hydroxylated (-111) surface of monoclinic HfO2 with 2.3 terminal and 2.3 bridging OH groups per nm², surface Hf atom (bonded to 6 O, and to O of the adsorbate; 1.8 Å below the adsorbate-free surface's top heavy atom) beside intact adsorbed EtCOOH, θ = 0.76 nm⁻² by r2SCAN ΔSCF on r2SCAN+rVV10 geometries (remark: its lab check passed, but had no case like this; its calibration, in a metal, may not carry over; at best metastable, as a reacted form is lower; less sure for a transition metal in a compound) → core-level Hf 4f7/2 binding energy (from the vacuum level of the adsorbate-free surface, calibrated to one measured line) 21.53 eV